{"compound": "Co2RuSi2", "space_group": "I4/mmm", "system": "+2% biaxial strain in the (001) plane, other dimensions held", "method": "DFT (r2SCAN)", "remark": "without LO-TO splitting", "highest-frequency Γ mode without LO–TO splitting [1/cm]": 511}
{"compound": "ordered Zn0.8Hg0.2Te", "space_group": "No. 160", "method": "Stillinger-Weber (force field)", "remark": "without LO-TO splitting", "highest-frequency Γ mode without LO–TO splitting [1/cm]": 275}
{"compound": "Nb5Ag intermetallic", "space_group": "No. 123", "system": "in the unit cell of Nb5Cu", "method": "PET-OMat-S (machine-learned potential)", "remark": "without LO-TO splitting", "highest-frequency Γ mode without LO–TO splitting [1/cm]": 238}
{"compound": "SnSi4Ge2C", "space_group": "No. 6", "system": "+2% biaxial strain parallel to (001)", "method": "PET-OMAD-S (machine-learned potential)", "remark": "without LO-TO splitting", "highest-frequency Γ mode without LO–TO splitting [1/cm]": 721}